DFT results

The point defect Sb_Si in 3C-silicon carbide was studied in HSE (remark: a further charge may be stable; this method missed its lab check), where its highest stable charge q equals 1 e and its minimum stable charge q_min equals 0.00 e.
Within r2SCAN + dilute-defect thermodynamics, the point defect Vac_Al in Al3Hf (I4/mmm) (Al3Ti-type (D0_22) structure, site symmetry -4m2, multiplicity 4) (remark: this method missed its lab check on diffusion in compounds) is found to have an apparent activation energy of defect formation at 300 °C in the perfectly stoichiometric compound of 2.63 eV, an Arrhenius formation energy at 300 °C in Al-rich material (0.2 at.% excess Al) of 3.21 eV and an Arrhenius formation energy at 300 °C in Hf-rich material (0.2 at.% excess Hf) of 2.39 eV.
Within r²SCAN, Hf on Si's site in alpha-Si3N4 (P31c) (on the 6c site with 4 N neighbours at a mean 1.74 Å) is found to have a r_min(Hf–N), charge state q = 0 of 1.98 angstrom, a Hf displacement from the ideal lattice site, charge state 0 of 0.14 angstrom, a r_min(Hf–N), charge state q = -1 of 1.98 angstrom, a Hf displacement from the ideal lattice site, charge state -1 of 0.29 angstrom, a r_min(Hf–N), charge state q = -2 of 2.03 angstrom and a Hf displacement from the ideal lattice site, charge state -2 of 0.25 angstrom.
Within r2SCAN+rVV10, the reaction MoOCl4 → MoOCl3* + Cl* on bare amorphous HfO2 (1.19 nm² cell) (remark: one patch of a glass that a learned potential made; other bonds change too) is found to have a d(Mo–O) of the new bond in the product of 1.88 angstrom and a d(Cl–Hf) of the new bond in the product of 2.39 angstrom.
P42/nmc tetragonal HfO2, Al on 12.5% of cation sites, compensating O vacancies on 3.12% of O sites (film constrained in plane to the (001) net of the polar phase, biaxially strained by +2%, own lowest-energy orientation, alloy modeled by one Hf28Al4O62 SQS) was studied in r²SCAN (remark: not checked against measurements; the tetragonal cell is distorted, and is tetragonal only on average), where its min(a_pc, b_pc, c_pc) equals 4.975 angstrom, its second-longest pseudocubic lattice parameter equals 5.082 angstrom and its longest pseudocubic lattice parameter equals 5.383 angstrom.
Within ωB97M-V/SMD//B3LYP-D4 with no outer waters and a literature proton hydration energy, [Ru(OH)(H2O)5]⁺(aq) = [Ru(OH)2(H2O)4](aq) + H⁺(aq) (remark: this method missed its lab check; the method's mean absolute error on like measurements is 4.1 log units) is found to have a pK_a at 25 °C of 13.1 and a ΔG°_rxn(25 °C) of 74.9 kJ mol⁻¹.
an intermediate of the gas-phase ligand exchange Al(N(CH3)2)3 + BH3 → AlH(N(CH3)2)2 + BH2N(CH3)2 (singlet, with both the old and the new bonds) was studied in ωB97X-D3(BJ), where its relative entropy at 298 K and 1 bar (vs. separated reactants) equals -149.6 J/(mol K), its Al···B separation in the additional bonding contact between the reactants equals 2.31 angstrom, its Mayer bond order (MBO) of the additional Al–B bond linking the reactants equals 0.23 and its total Hirshfeld charge of the reactant 1 fragment equals 0.22 e.
Within r2SCAN+rVV10, Pca2₁ ZrO2 with 6.25% Al on cation sites, compensated by vacancies on 1.56% of O sites (film constrained in plane to the (001) net of the polar phase, biaxially strained by +3%, own lowest-energy orientation, alloy modeled by one Zr30Al2O63 SQS) is found to have a mean Bader net atomic charge on aluminum of 2.59 e, a mean Bader net atomic charge on zirconium of 2.69 e and a mean Bader net atomic charge on oxygen of -1.36 e.